First-principles data

Formula & Symmetry & Case & Method & Remark & E$_f$ [eV] \\
\hline
La2Pt4GaAl3 & P-4m2 & neutral Al vacancy (5-fold site), 40-atom cell, from the pure elements & HSE06 & doubtful: it includes the strain energy of another functional's geometry & 2.3 \\